First-principles data

We ran WC on a neutral Te-on-Pt antisite in Pt3SeTe5 (P31m) (27-atom cell) and found that its average DOS within approximately ±0.4 eV of the Fermi level is 0.413 states/eV per atom. When a neutral Ge vacancy in CaZnGe (P63/mmc) (24-atom cell) is calculated with DFT-LDA, the average DOS within approximately ±0.4 eV of the Fermi level is 0.353 states/eV per atom. We ran OFR2 on a neutral Nb vacancy in YNbN2 (Pnma) (supercell size: 32 atoms) and found that its average DOS within approximately ±0.4 eV of the Fermi level is 0.281 states/eV per atom. We ran r²SCAN on a neutral H interstitial in MnPt3Sb8 (R-3) (supercell size: 24 atoms) (remark: not the ground state) and found that its average DOS within approximately ±0.4 eV of the Fermi level is 0.189 states/eV per atom, its electron spin polarization in an energy window around E_F is 1.74 % and its total magnetic moment per cell is 5.118 Bohr magnetons. We ran HSE on a substitutional Zn impurity at the Cu site in BaMgCu2Si2 (P-3m1) (Zn doping level: 5.56%) and found that its average DOS within approximately ±0.4 eV of the Fermi level is 0.385 states/eV per atom. When Mg substituting for As in Cu3AsS4 (I-42m) (1 in 4) is calculated with WC, the average DOS within approximately ±0.4 eV of the Fermi level is 0.444 states/eV per atom. When a substitutional Si impurity at the C site in Ti3CN2 (P21/m) (site fraction 1/4) is calculated with SG4, the average DOS within approximately ±0.4 eV of the Fermi level is 0.387 states/eV per atom. We ran optB88-vdW on a neutral Zr-on-Al antisite defect in Zr3PdCu2Al3 (P31m) (supercell size: 27 atoms) and found that its average DOS within approximately ±0.4 eV of the Fermi level is 0.637 states/eV per atom. We ran HSE on Co substituting for Fe in LaFeCN (P4/nmm) (1 in 8) and found that its average DOS within approximately ±0.4 eV of the Fermi level is 0.103 states/eV per atom. We ran r²SCAN on Ru4NiPt3Al8 (I4/mmm) and found that its average DOS within approximately ±0.4 eV of the Fermi level is 0.191 states/eV per atom and its enthalpy of mixing ΔH_mix from the P4/mmm end members RuPtAl2 and RuNiAl2 is -0.256 meV/atom. We ran HISS on La3SnSb2 (Immm) and found that its average DOS within approximately ±0.4 eV of the Fermi level is 0.435 states/eV per atom. We ran GGA-PBEsol on a substitutional Cd impurity at the Ir site in IrCuAl2 (Cmme) (site fraction 1/8) and found that its average DOS within approximately ±0.4 eV of the Fermi level is 0.237 states/eV per atom. When TaV2Ru (F-43m) is calculated with rev-vdW-DF2, the average DOS within approximately ±0.4 eV of the Fermi level is 0.773 states/eV per atom. When a neutral W-on-Ti antisite in TiWB2 (Amm2) (28-atom cell) is calculated with GGA-PBEsol, the average DOS within approximately ±0.4 eV of the Fermi level is 0.274 states/eV per atom. When Sr2MgAg3Bi4 (C222) is calculated with BLYP, the average DOS within approximately ±0.4 eV of the Fermi level is 0.156 states/eV per atom. When a substitutional Bi impurity at the Hf site (3-fold site) in Sc2Hf3N4 (P-3m1) (site fraction 1/12) is calculated with r²SCAN, the average DOS within approximately ±0.4 eV of the Fermi level is 0.248 states/eV per atom. We ran r2SCAN+SOC on a substitutional Y impurity at the Sc site in Sc2Pd8Te (P4/mmm) (site fraction 1/6) and found that its average DOS within approximately ±0.4 eV of the Fermi level is 0.294 states/eV per atom. We ran WC on a substitutional Ge impurity at the Ga site (site 2 of 3) in U3Ga5 (Cmmm) (Ge doping level: 20%) and found that its average DOS within approximately ±0.4 eV of the Fermi level is 1.547 states/eV per atom. When a neutral Hf vacancy in ordered Hf0.5Zr0.5Al2 (F-43m) (supercell size: 24 atoms) is calculated with MS-B86bl, the average DOS within approximately ±0.4 eV of the Fermi level is 0.412 states/eV per atom. When a neutral Pt vacancy (5-fold site) in La2Pt3AgSn4 (P-4m2) (supercell size: 30 atoms) is calculated with OFR2, the average DOS within approximately ±0.4 eV of the Fermi level is 0.486 states/eV per atom. We ran SOGGA11 on a neutral La interstitial in LaAu4AgGa2 (R-3m) (32-atom cell) and found that its average DOS within approximately ±0.4 eV of the Fermi level is 0.411 states/eV per atom. We ran AM05 on a substitutional S impurity at the C site in Ta2CN (P-6m2) (site fraction 1/8) and found that its average DOS within approximately ±0.4 eV of the Fermi level is 0.445 states/eV per atom. When a neutral In-on-Ag antisite defect (10-fold site) in Ag12In6Sn (R-3) (supercell size: 38 atoms) is calculated with HSE, the average DOS within approximately ±0.4 eV of the Fermi level is 0.241 states/eV per atom. When a substitutional Ir impurity at the Sb site in Cu3SbSe4 (I-42m) (site fraction 1/4) is calculated with vdW-DF-cx, the average DOS within approximately ±0.4 eV of the Fermi level is 0.386 states/eV per atom.